Simulation summary

Task: estimate the PET-OMat-S (machine-learned potential) result for ordered PtGe0.5Si0.5 [Pmn21, #31].
Answer: formation energy -0.56 eV per atom

Task: estimate the PBE result for ordered In0.5Ga0.5Sb [P-4m2, #115] (superlattice with a 3 + 3 repeat).
Answer: density 5.347 g/cm³, mean distance to the nearest neighbour 2.774 Å, lattice constant a 4.544 Å, lattice constant c 19.32 Å, mean distance from In to its 4 nearest neighbours 2.846 Å and mean distance from Ga to its 4 nearest neighbours 2.725 Å

Task: estimate the LDA result for AgAlCu [I4mm, #107] (remark: doubtful: it includes the strain energy of another functional's geometry).
Answer: formation energy -0.11 eV per atom

Q: What does r2SCAN+D3(BJ) give for Ag2CuLiTi4 [P4mm, #99] (superlattice with a 2 + 2 repeat)?
A: The density of states within about 0.4 eV of the Fermi level is 0.526 states/eV per atom.

Task: estimate the PBE result for AlInN2 [Cm].
Answer: mean electron effective mass 0.16 electron masses

Task: estimate the r2SCAN+D3(BJ) result for an atomically thin sheet of GaSe (remark: doubtful: it includes the strain energy of another functional's geometry).
Answer: formation energy -0.63 eV per atom

Q: What does rev-vdW-DF2 give for an atomically thin sheet of PbSb2Te4 (two stacked monolayers, same orientation, tellurium above deeper-lying tellurium)?
A: The electron affinity is 4.57 eV.

Q: What does PBE+D3(BJ) give for a sheet of Y2Te2Se (two layers, turned 180°, Te over Y)?
A: The calculated band gap is 0.70 eV.

Q: What does PBEsol give for NbRu4Sc2Ta [P4/mmm, #123] (superlattice with a 1 + 1 repeat)?
A: The density is 10.26 g/cm³, the mean distance to the nearest neighbour is 2.722 Å, the lattice constant a is 4.447 Å, the lattice constant c is 6.287 Å, the mean distance from Ta to its 8 nearest neighbours is 2.720 Å and the mean distance from Nb to its 8 nearest neighbours is 2.726 Å.

Task: estimate the WC result for an atomically thin sheet of MoS2 (bilayer, one layer rotated by 180°, S directly above S).
Answer: calculated smallest direct gap 1.814 eV

Q: What does RPBE give for S2Se2SnZr [P3m1, #156] (superlattice with a 2 + 2 repeat)?
A: The hole mass (harmonic mean over directions) is 0.346 m_e.

Task: estimate the PBEsol result for an atomically thin sheet of S2Ta.
Answer: density of states within about 0.2 eV of the Fermi level 0.722 states/eV per atom